Co3PtPd (space group R3m), spins ferromagnetic; GGA-PBEsol; cell volume per atom: 12.5 Å3/atom
CoAuInSb (cobalt gold indium antimonide) (space group P2/m); GGA-PBEsol; cell volume per atom: 19.3 Å3/atom
Mg-Sc-Ag compound Mg2ScAg (space group I4/mmm); PET-OMat-S (machine-learned potential); cell volume per atom: 21.0 Å3/atom
Sr2WAgO6 (strontium tungsten silver oxide) (space group C2/m), +3.6% uniaxial strain along [001]; PET-MAD-S 1.6 (machine-learned potential); cell volume per atom: 13.7 Å3/atom
LaCu3Sb2 (lanthanum copper antimonide) (space group P-3m1); r²SCAN; cell volume per atom: 20.3 Å3/atom
Sr2SnTe3 (space group P-3m1); r²SCAN; cell volume per atom: 36.2 Å3/atom
ordered MgS0.5Te0.5 (space group P-4m2); GGA-PBEsol; cell volume per atom: 27.5 Å3/atom
HfTi2PdNi3P4 (space group Pm), +1% biaxial strain in the (001) plane; HSE; cell volume per atom: 14.2 Å3/atom